First-principles data

At the GW (G0W0 from PBE) level, rock-salt lithium chloride [Fm-3m] (-0.8% strain applied along the [001] axis) shows a calculated smallest valence-to-conduction band gap at the same k-point of 9.090 eV. As measured, unstrained LiCl (NaCl structure, Fm-3m) has a band gap of 9.4 eV.

According to PBE, indium fluoride [Pm-3m] (remark: without LO-TO splitting) has a highest-frequency Γ mode without LO–TO splitting of 516 cm-1.